Q: What does DFT (PBEsol) give for AgAuCu3Al5 (Cm, no. 8) (-3% (100) biaxial strain)?
A: The density of electronic states g(E) within roughly 0.2 eV on either side of the Fermi level is 0.222 states/eV per atom.

Task: estimate the SCAN result for MgAl2HfO6 (R32, no. 155).
Answer: average electron effective mass 0.54 mₑ

Q: What does SevenNet-0+D3(BJ) (machine-learned potential) give for BC2N (Pmm2, no. 25)?
A: The V/N is 5.9 A^3/atom.

Task: estimate the DFT (PBEsol) result for CoPd (R-3m, no. 166) (uniaxially strained by +2.25% along [0001], zero transverse strain).
Answer: calculated band gap 0.00 eV
Measurements on unstrained Pd0.5Co0.5 (alloy) find a band gap of 0 eV (metallic, no gap).

Task: estimate the GFN1-xTB (tight binding) result for a two-dimensional crystal of ordered MoSe0.5S1.5.
Answer: hole effective mass m_h* harmonically averaged over directions 1.312 mₑ

Task: estimate the DFT (PBEsol) result for NaAlTe2 (P3m1, no. 156).
Answer: formation energy from the elements -0.43 eV/atom

Q: What does DFT (PBE) give for ordered In0.5Ga0.5P (P3m1, no. 156) (uniaxially strained by -1% along [1-100])?
A: The avg. transverse strain ε_T is 0.242 %.

Q: What does MACE-MPA-0 (machine-learned potential) give for SnGeBi4Te8 (C2/m, no. 12) (-1.5% (001) biaxial strain)?
A: The strain energy per atom is 2.093 meV atom⁻¹ and the average in-plane stress (tensile positive) is -0.691 GPa.

Task: estimate the DFT (PBE) result for YSc2Ga3N6 (Cm, no. 8) (in the unit cell of YSc2In3N6).
Answer: hole effective mass m_h* harmonically averaged over directions 0.660 mₑ

Q: What does PBE+D3(BJ) give for Ge3Si3N8 (C2) (+1.2% biaxial strain in the (010) plane) (remark: doubtful)?
A: The hole effective mass m_h* harmonically averaged over directions is 1.422 mₑ.

Q: What does PBE0 give for ordered AlSb0.25As0.75 (P-43m, no. 215) (+0.75% (001) biaxial strain)?
A: The calculated minimum vertical band gap is 2.047 eV.

Q: What does PET-MAD-S 1.6 (machine-learned potential) give for Mg3Se2Te (P3m1)?
A: The formation energy from the elements is -1.32 eV/atom.